First-principles data

According to PBEsol+SOC, tetragonal SnCdS$_2$ (#123) (+3% [100] uniaxial strain, lateral dimensions fixed) has a density of states within about 0.2 eV of the Fermi level of 0.189 states/eV per atom and a mean Fermi velocity of 6.421 10⁵ m/s.
According to DFT-PBE, cubic LiRhPdBi (#216) has a density of states within about 0.2 eV of the Fermi level of 0.787 states/eV per atom and a mean Fermi velocity of 3.812 10⁵ m/s.
At the optB88-vdW level, W3MoC4 (Imm2) (+0.75% uniaxial strain along [100]) shows a density of states within about 0.2 eV of the Fermi level of 0.160 states/eV per atom.
At the DFT-PBE level, monoclinic Ru$_3$Rh$_2$ (#12) (applied [001]–[010] shear of +4.5%) shows a density of states within about 0.2 eV of the Fermi level of 1.032 states/eV per atom, an energy relative to the unstrained cell of 12.23 meV/atom and a shear stress of 6.320 GPa.
According to LDA (VWN), trigonal PdAu$_2$InSn (#156) (same cell size and shape as CoAu$_2$InSn) has a density of states within about 0.2 eV of the Fermi level of 0.334 states/eV per atom.
According to TPSS, rhombohedral Hf$_2$Ti$_2$CN$_3$ (#160) has a density of states within about 0.2 eV of the Fermi level of 0.358 states/eV per atom.
At the PBEsol+SOC level, orthorhombic AuPAsI (#25) shows a density of states within about 0.2 eV of the Fermi level of 0.472 states/eV per atom and a mean Fermi velocity of 7.098 10⁵ m/s.
At the WC level, In4P2NSb (R3m) (+0.5% biaxial strain in the (0001) plane) shows a density of states within about 0.2 eV of the Fermi level of 0.126 states/eV per atom, an energy relative to the unstrained cell of 0.454 meV/atom and a mean in-plane stress, positive in tension of 0.561 GPa.
According to DFT-PBEsol, orthorhombic W$_6$Ag (#69) has a density of states within about 0.2 eV of the Fermi level of 0.517 states/eV per atom.
At the DFT-PBEsol level, orthorhombic Ti$_4$Si$_3$Ge (#65) (applied [010]–[001] shear of +2.4%) shows a density of states within about 0.2 eV of the Fermi level of 0.556 states/eV per atom, an energy relative to the unstrained cell of -0.093 meV/atom and a shear stress of -0.034 GPa.
At the LDA (VWN) level, cubic PdCd$_3$ (#221) shows a density of states within about 0.2 eV of the Fermi level of 0.321 states/eV per atom and a mean Fermi velocity of 11.64 10⁵ m/s.
At the r²SCAN+rVV10 level, rhombohedral Pb$_2$Si$_3$C$_3$Sn$_2$ (#160) shows a density of states within about 0.2 eV of the Fermi level of 0.211 states/eV per atom.
At the optB88-vdW level, 1T-titanium diselenide shows a density of states within about 0.2 eV of the Fermi level of 0.247 states/eV per atom and a mean Fermi velocity of 3.154 10⁵ m/s.
According to DFT-PBEsol, tetragonal Mn$_6$InGaN$_2$ (#123) ((001) in-plane biaxial strain of -4.5%) has a density of states within about 0.2 eV of the Fermi level of 0.675 states/eV per atom, a spin polarisation near the Fermi level of -30.95 %, a largest spin moment on one atom of 2.308 μB, an energy relative to the unstrained cell of 80.82 meV/atom and a mean in-plane stress, positive in tension of -29.31 GPa.
According to DFT-r2SCAN, monoclinic Ti$_3$Se$_4$ (#12) (applied [001]–[010] shear of +3%) has a density of states within about 0.2 eV of the Fermi level of 0.567 states/eV per atom, a spin polarisation near the Fermi level of 46.03 %, a largest spin moment on one atom of 1.178 μB, an energy relative to the unstrained cell of 2.490 meV/atom and a shear stress of 1.311 GPa.
At the DFT-r2SCAN level, cubic In$_2$AuBi (#216) (same cell size and shape as Li$_2$AuBi) shows a density of states within about 0.2 eV of the Fermi level of 0.400 states/eV per atom.
According to PBE+D3(BJ), monoclinic V$_2$SbAsS$_6$ (#8) (same cell size and shape as V$_2$PAsS$_6$) has a density of states within about 0.2 eV of the Fermi level of 0.509 states/eV per atom, a spin polarisation near the Fermi level of 97.80 % and a largest spin moment on one atom of 1.756 μB.
At the DFT-PBEsol level, rhombohedral Mo$_4$RuCo (#166) shows a density of states within about 0.2 eV of the Fermi level of 1.398 states/eV per atom.
At the DFT (LDA) level, cubic Ag$_2$Y (#227) (same cell size and shape as Li$_2$Y) shows a density of states within about 0.2 eV of the Fermi level of 0.863 states/eV per atom, a shear modulus (Hill average) of 12.89 GPa, a Young's modulus (Hill average) of 36.12 GPa, an elastic constant C11 of 83.86 GPa, an elastic constant C12 of 49.65 GPa and an elastic constant C44 of 10.65 GPa.
At the DFT-PBE level, rhombohedral TiVC$_2$ (#166) (under biaxial strain of +2% in the (11$\bar{2}$0) plane, other dimensions fixed) shows a density of states within about 0.2 eV of the Fermi level of 0.453 states/eV per atom, a mean Fermi velocity of 3.817 10⁵ m/s, an energy relative to the unstrained cell of 15.45 meV/atom and a mean in-plane stress, positive in tension of 12.48 GPa.
According to vdW-DF-cx, MnFeNi (P3m1) (+3.6% shear strain between [0001] and [1-100]) has a density of states within about 0.2 eV of the Fermi level of 1.316 states/eV per atom and a mean Fermi velocity of 2.738 10⁵ m/s.
At the vdW-DF2 level, orthorhombic Zr$_2$CoNiIn (#65) ((001) in-plane biaxial strain of -1.5%) shows a density of states within about 0.2 eV of the Fermi level of 0.773 states/eV per atom.
According to DFT-PBEsol, CsCl-type TiRu has a density of states within about 0.2 eV of the Fermi level of 0.269 states/eV per atom.
According to WC+SOC, NbP (P-6m2) has a density of states within about 0.2 eV of the Fermi level of 0.312 states/eV per atom and a mean Fermi velocity of 2.969 10⁵ m/s.